DFT results

A free-standing 2D crystal of Mn₂CoO₆ was studied in HISS, where its E_vac − E_CBM equals 6.54 eV.

Within HSE06, a neutral missing carbon atom (v_C) (next to 6 Nb) in HfNbCN in P3m1 (32-site supercell) is found to have a density of states N(E) averaged over approximately EF ± 0.4 eV of 0.295 states/eV per atom.